Computed values

Task: estimate the HSE06 result for Al2 Pd1 (Fm-3m).
Answer: average DOS within approximately ±0.2 eV of the Fermi level 0.328 states/eV per atom and average band velocity magnitude at EF 12.46 10⁵ m/s

Q: What does LDA give for Bi2SiN2O2 (P-3m1) (on the lattice of Bi2CN2O2) (remark: doubtful: the gap is so narrow that the bands may be inverted)?
A: The hole effective mass (harmonic mean over directions) is 0.897 m_e.

Task: estimate the HSE12s result for Ti2Cu3Al (Cmmm) (remark: doubtful: it relaxed to a cell whose proportions differ from the given one's by over 8%).
Answer: atomic volume 14.3 Å3/atom

Task: estimate the PBEsol result for Cd1 Cu2 Se2 Te2 Ti1 (Fmm2).
Answer: atomic volume 25.2 Å3/atom

Q: What does PBEsol give for C2 Si1 Ti1 (P6_3mc)?
A: The calculated density is 3.583 g/cc, the avg. NN distance rNN is 1.929 Å, the cell length a is 3.170 Å, the unit-cell parameter c is 10.65 Å and the average of the 4 shortest interatomic distances from the Ti site is 2.010 Å.

Task: estimate the r2SCAN result for Ag1 Au1 La2 O4 (P-1) (+2% [010] uniaxial strain, lateral dimensions fixed).
Answer: strain-induced change in total energy 2.568 meV per atom and tension-positive uniaxial stress 2.498 GPa

Q: What does vdW-DF-C09 give for As1 Nb1 Sn1 (P4/nmm)?
A: The E_form is -0.12 eV atom⁻¹.

Task: estimate the HSE06 result for ordered Ba0.5Sr0.5Al2Se2Te2 (C222).
Answer: calculated bandgap energy 2.90 eV

Q: What does r2SCAN give for Al2 Ge1 S1 (I-42d) (pressure: 4 GPa)?
A: The atomic volume is 20.7 Å3/atom.

Q: What does PBEsol give for Au2 Mn1 Sn1 (Fm-3m) (+1.5% [111] uniaxial strain, lateral dimensions fixed)?
A: The orbital magnetic moment of the most magnetic element is -0.007 μ_B, the strain-induced change in total energy is 1.578 meV per atom and the tension-positive uniaxial stress is 2.076 GPa.

Task: estimate the r2SCAN result for Ba2 Pb1 S3 (P-3m1) (P-3m1-ordered, unlike-pair fraction 33%).
Answer: atomic volume 30.9 Å3/atom

Task: estimate the SevenNet-0 (machine-learned potential) result for Co2 Mn1 Ni2 Pt5 (P2/m).
Answer: lowest optical-branch frequency at the BZ center (negative for an imaginary mode) 36.12 1/cm

Task: estimate the r2SCAN+D3(BJ) result for 4Hb-tantalum diselenide (-2.4% [11-20] uniaxial strain, lateral dimensions fixed).
Answer: avg. NN distance rNN 2.578 Å, shortest Se–neighbor distance in the first coordination shell 2.578 Å and longest Se–neighbour distance in the first coordination sphere 2.597 Å

Q: What does HSE06 give for In2Al4As5P (P3m1)?
A: The calculated direct band gap is 1.755 eV and the hole effective mass (harmonic mean over directions) is 0.267 m_e.

Task: estimate the PBEsol result for Al8 Fe4 La1 (I4/mmm) (-0.75% isotropic strain within the (001) plane).
Answer: average DOS within approximately ±0.4 eV of the Fermi level 0.630 states/eV per atom, spin polarization P close to the Fermi level -31.28 %, highest spin moment of any atom 1.457 μ_B, E_MCA (positive: easy axis, negative: easy plane) -0.090 meV per atom, Ku -0.988 MJ/m³ and orbital magnetic moment of the most magnetic element 0.049 μ_B

Q: What does r2SCAN give for Au3 Cu1 Sc4 (P4/mmm)?
A: The atomic volume is 18.8 Å3/atom.

Q: What does r2SCAN+D3(BJ)+SOC give for Rb1 S2 Sc1 (P6_3/mmc) (lattice parameters set to CsScS2 values)?
A: The hole effective mass (harmonic mean over directions) is 0.638 m_e.

Task: estimate the r2SCAN result for Ba1 Bi1 K1 (P-62m).
Answer: hole effective mass (harmonic mean over directions) 0.288 m_e, Hill-averaged shear modulus GH 12.73 GPa, VRH Young's modulus 31.93 GPa, second-order elastic constant C11 36.63 GPa and second-order elastic constant C12 14.29 GPa

Q: What does MGGAC give for Al2 B2 Os1 (P4/mbm)?
A: The average DOS within approximately ±0.2 eV of the Fermi level is 0.185 states/eV per atom.

Q: What does r2SCAN give for Cu1 Ir1 Mo1 W1 (Pmm2) (pressure: 5 GPa)?
A: The atomic volume is 14.1 Å3/atom.

Task: estimate the HSE06 result for Hf1 S7 Se1 Sn3 (R3m) (-1.6% isotropic strain within the (0001) plane).
Answer: calculated bandgap energy 1.42 eV

Q: What does PBEsol give for Co1 Fe2 Pt8 (C2/m)?
A: The average DOS within approximately ±0.4 eV of the Fermi level is 0.918 states/eV per atom, the spin polarization P close to the Fermi level is -16.04 % and the highest spin moment of any atom is 3.047 μ_B.

Q: What does N12 give for Cr4 Ga1 (I4/m)?
A: The average DOS within approximately ±0.2 eV of the Fermi level is 1.016 states/eV per atom.

Q: What does LDA give for Co1 Fe1 Ta1 Ti1 (F-43m)?
A: The lowest optical-branch frequency at the BZ center (negative for an imaginary mode) is 169.7 1/cm.

Task: estimate the r2SCAN result for Ba1 Mn1 P2 V1 (I-4m2) (-1.5% isotropic strain within the (001) plane) (remark: doubtful).
Answer: net spin moment 0.32 μB/atom

Q: What does PBEsol give for vanadium digermanide (Fddd)?
A: The atomic volume is 14.3 Å3/atom.

Task: estimate the r2SCAN+D3(BJ) result for Pt2 Sn1 Te10 V2 (Cm).
Answer: net spin moment 0.23 μB/atom

Task: estimate the HSE06 result for Cu1 Ti1 Zr1 (Cmmm).
Answer: atomic volume 17.5 Å3/atom

Q: What does LDA give for La2 Mn1 Ni3 Si4 (P-4m2)?
A: The net spin moment is 0.22 μB/atom.

Q: What does SOGGA give for InB4N2P3 (R3m) (remark: doubtful: it includes the strain energy of another functional's geometry)?
A: The E_form is -0.21 eV atom⁻¹.

Q: What does AM05 give for Cl1 Cs1 F6 (R-3m)?
A: The E_form is -1.36 eV atom⁻¹.

Q: What does PBEsol give for V5Mo4 (P-3m1)?
A: The average DOS within approximately ±0.2 eV of the Fermi level is 0.828 states/eV per atom, the Hill-averaged shear modulus GH is 63.99 GPa, the VRH Young's modulus is 176.0 GPa, the second-order elastic constant C11 is 313.6 GPa, the second-order elastic constant C12 is 188.2 GPa and the second-order elastic constant C13 is 198.7 GPa.